Computed values

HSE06 ΔSCF on r2SCAN+rVV10 geometries predicts that a C atom (bonded to H, O and 2 C) of intact adsorbed AlMe2(OiPr) on bare β-Si3N4(0001) (coverage 0.67 per nm²) (remark: its lab check passed, but had no case like this; the surface is metastable, as it has a lower form; at best metastable, as a reacted form is lower) has a binding energy Eb of the carbon 1s level with respect to the vacuum level of the surface without adsorbates (calibrated to one measured line) of 292.88 eV.
r2SCAN ΔSCF on r2SCAN+rVV10 geometries predicts that a C atom (in C4H10AlO; bonded to 2 H, C and Al) of the adsorbed product of the step O-AlEt2* + H2O2 → O-AlEt(OEt)* + H2O (earlier: AlEt3 monomer binds at O-H and loses Et as C2H6) on hydroxylated α-Al2O3(0001), with 15.3 bridging OH per nm² (coverage 0.73 per nm²) (remark: its lab check passed, but had no case like this; the product may have lower forms) has a binding energy Eb of the carbon 1s level with respect to the vacuum level of the surface without adsorbates (calibrated to one measured line) of 287.70 eV.
PBEsol ΔSCF on r2SCAN+rVV10 geometries predicts that a C atom (bonded to 3 H and C; 3.8 Å above the adsorbate-free surface's top heavy atom; one of 2 alike) of intact adsorbed SiH2(NEt2)2 on dried a-SiO2 with strained, exposed Si atoms and 1.4 free OH groups per nm² (θ = 0.69 nm⁻²) (remark: its lab check passed, but had no case like this; one small patch, and a learned potential made the glass; the surface is metastable, as it has a lower form; at best metastable, as a reacted form is lower) has a binding energy Eb of the carbon 1s level with respect to the vacuum level of the surface without adsorbates (calibrated to one measured line) of 291.24 eV.
PBEsol ΔSCF on r2SCAN+rVV10 geometries predicts that a C atom (in C6H17HfN2O; bonded to 3 H and C; one of 2 alike) of the adsorbed product of the step O-Hf(NEtMe)3* + H2O → O-Hf(NEtMe)2(OH)* + HNEtMe (earlier: Hf(NEtMe)4 binds at O-H and loses NEtMe as HNEtMe) on OH-terminated amorphous InGaZnO4 (6.9 OH nm⁻²) (θ = 0.86 nm⁻²) (remark: its lab check passed, but had no case like this; one small patch, and a learned potential made the glass; the surface is metastable, as it has a lower form; the product may have lower forms) has a binding energy Eb of the carbon 1s level with respect to the vacuum level of the surface without adsorbates (calibrated to one measured line) of 289.03 eV.
PBEsol ΔSCF on r2SCAN+rVV10 geometries predicts that a C atom (bonded to H, 2 C and Ru; one of 5 alike) of intact adsorbed Ru(EtCp)2 on bare Si0.5Ge0.5(100), with buckled dimers (p(2×2)) (coverage 0.82 per nm²) (remark: its lab check passed, but had no case like this; one random arrangement of the alloy; partly dissociated, with a bond stretched by over 18%) has a binding energy Eb of the carbon 1s level with respect to the vacuum level of the surface without adsorbates (calibrated to one measured line) of 289.88 eV.
PBEsol ΔSCF on r2SCAN+rVV10 geometries gives a C atom (bonded to O and Cr; one of 3 alike) of intact adsorbed Cr(CO)6 on bare Ru(0001) (coverage 0.99 per nm²) (remark: its lab check passed, but had no case like this; at best metastable, as a reacted form is lower) a C 1s BE (vs. EF, one-point calibration to experiment) of 286.13 eV.
HSE06 ΔSCF on r2SCAN+rVV10 geometries predicts that a C atom (in C8H24N4Ta; bonded to 3 H and N; one of 8 alike) of reacted Ta(NMe2)5 (split into C8H24FN4Ta (with F from the slab, with no bond to the surface) and C2H6N (on Si)) on Si(100)-(2×1), with one F on each dimer atom (coverage 0.85 per nm²) (remark: its lab check passed, but had no case like this; other products may be lower) has a binding energy Eb of the carbon 1s level with respect to the vacuum level of the surface without adsorbates (calibrated to one measured line) of 291.07 eV.
r2SCAN ΔSCF on r2SCAN+rVV10 geometries gives a C atom (bonded to 3 H and C; 1.9 Å above the adsorbate-free surface's top heavy atom; one of 2 alike) of intact adsorbed AlEt3 on bare monoclinic ZrO2(-111) (coverage 0.75 per nm²) (remark: its lab check passed, but had no case like this) a binding energy Eb of the carbon 1s level with respect to the vacuum level of the surface without adsorbates (calibrated to one measured line) of 289.61 eV.